Simulation summary

Compound & Space group & Method & Remark & Formation energy referenced to the R3m phases of Sn$_{3}$GeTe$_{4}$ and Sn$_{3}$GeSe$_{4}$ [meV atom⁻¹] \\
\hline
monoclinic Sn$_{3}$GeTe$_{2}$Se$_{2}$ & Cm, #8 & PBEsol & doubtful & 13.58 \\